According to DFT (r2SCAN), AuKTe in Ibam has a computed Eg of 2.03 eV.